[HSE06+SOC] Al0.25In0.75As/In0.1875Al0.8125As0.5Sb0.5 interface, pseudomorphic on In0.625Al0.375As(001): electron barrier from the first layer into the second = 0.859 eV, hole barrier from the first layer into the second = -0.166 eV, calculated first layer's gap = 0.866 eV, calculated second layer's gap = 1.56 eV
[r²SCAN+rVV10 with HSE06 band edges] cubic La2O3(110)/cubic BP(110) heterostructure: valence offset (film less substrate) = -1.09 eV, conduction offset (film less substrate) = 1.87 eV
[r²SCAN+rVV10 with HSE06 band edges] ferroelectric orthorhombic HfO2(110)/rhombohedral CdCN2(01-12) heterostructure: valence offset (film less substrate) = -1.39 eV, conduction offset (film less substrate) = 1.05 eV
[DFT-r2SCAN] B3CaLuN6Th (space group P-1): magnetic moment = 0.00 μB/atom
[r²SCAN+rVV10] rock-salt MgO(100) on top of cubic GeTe(100): work of separation = 0.422 J/m², shortest distance across = 3.21 Å, interface dipole = 0.123 eV
[HSE06+SOC] GaAs0.3125Sb0.6875/In0.25Al0.6875Ga0.0625As on In0.232Ga0.768As(001): electron barrier from the first layer into the second = 0.0834 eV, hole barrier from the first layer into the second = 1.11 eV, calculated first layer's gap = 0.731 eV, calculated second layer's gap = 1.93 eV
[r²SCAN+rVV10 with HSE06 band edges] rock-salt NaI(100)/γ-AgI(110) heterostructure, lattice match 2: valence offset (film less substrate) = -1.01 eV, conduction offset (film less substrate) = 1.18 eV
[HSE06+SOC] MgTe0.125S0.875/Zn0.3125Cd0.5625Mg0.125S interface, pseudomorphic on Zn0.875Cd0.125Se(001): electron barrier from the first layer into the second = -0.978 eV, hole barrier from the first layer into the second = 0.164 eV, calculated first layer's gap = 3.43 eV, calculated second layer's gap = 2.61 eV
[DFT-r2SCAN] AuCu/amorphous SiO2 (remark: a learned potential made the glass): effective work function = 4.50 eV, work function of the parted electrode = 4.75 eV, unrelaxed work of separation = 0.181 J/m²
[r²SCAN+rVV10 with HSE06 band edges] Im-3m Fe(100) on Fdd2 Sr3P4(110) (remark: this method failed a lab check: a barrier's change between two metals on one substrate): electron barrier = 0.731 eV, hole barrier = 0.770 eV
[r²SCAN+rVV10] W(110) on a ZnGa2O4(001) substrate: spacing = 1.89 Å
[r²SCAN+rVV10 with HSE06 band edges] monoclinic BiVO4(010)/cubic Y2Ti2O7(100) heterostructure: valence offset (film less substrate) = 1.44 eV, conduction offset (film less substrate) = 0.0809 eV